Calculated properties

| formula | system | method | remark | nuclear quadrupole coupling constant C_Q of ¹⁷O [MHz] |
|---|---|---|---|---|
| amorphous Ga-Zn mixed oxide with a molar Ga-to-Zn ratio of 2:1 | O atom (bonded to 3 Ga and 1 Zn; to 2 Ga and 1 Zn without the defect; 3.62 Å from the defect) at interstitial H (charge -1; as a hydroxyl; nearest metals Ga at 2.5 Å, Zn at 2.5 Å, Ga at 2.5 Å, Ga at 2.7 Å and Ga at 2.8 Å) | HSE06 on r2SCAN geometries | such values missed their lab check; a learned potential made the glass; metals trap two of the electrons; the sign means little, as η is near 1 | 3.98 |